Calculated properties

At the RPBE//r2SCAN+rVV10 level, the etch step CF4(g) → CF2 (on 1 N) + 2 F (each on 1 Al), with the surface's Al-N formed, and Al-N parted (CF4 breaking its C-F bond) on adsorbate-free AlN(10-10) (simulation cell of 0.93 nm²) (remark: not checked against measurements; crowded by its periodic images) shows an E_ads = E(surface + reactant) − E(surface) − E(reactant) of 0.17 eV and a reaction energy from separated reactants to product of -4.51 eV. According to transition-state theory on r2SCAN+rVV10, one triplet O2 molecule in amorphous SiO_x (x = 1.75) in a supercell of composition Si40O70 (at one cell's bottleneck, in a ring of 8 Si and 8 O atoms, centred 2.3 Å from the nearest atom of the undisturbed glass, closest contact O to O 2.65 Å) (remark: not checked against measurements; the glass is a bond-switching model; the search can miss sites where the gas takes an electron or reacts; may hold only below about 10^5 Pa; uncertain by an order of magnitude or more; a real film may be far more permeable) has a common logarithm of that cell's permeation coefficient in mol/(m s Pa) for a dilute gas at 25 °C of -17.0. At the harmonic transition-state theory on optB88-vdW//rev-vdW-DF2 level, the reaction Ir(C2H4)2(Cp)* → Ir(C2H4)2* + (Cp)* on Ir(211) precovered with 5.5 H per nm² (in-plane cell area 1.82 nm²) (remark: the same calculation in rev-vdW-DF2 missed its lab check on clean surfaces' barriers; the barrier may be far too high, as the path may not begin at the reactant's lowest pose; may be too fast, as any rise to the separated fragments isn't counted) shows a log10 of the reactive sticking coefficient at 300 °C, neglecting site blocking by the layer of 0.0. According to HSE, an O vacancy with added 2 F near the interface of monoclinic HfO2(001) on amorphous SiO2 (0.8 Å into the monoclinic HfO2 from interface 2) (remark: one site in one model; a lower state of another sort isn't counted; not checked against measurements) has a binding energy (positive if bound) relative to 2 separate atoms of interstitial F 3.4 Å into the monoclinic HfO2 (Fermi level at the VBM of monoclinic HfO2) of 6.18 eV and a binding energy (positive if bound) relative to 2 separate atoms of interstitial F 3.4 Å into the monoclinic HfO2 (Fermi level at mid-gap of monoclinic HfO2) of 6.18 eV.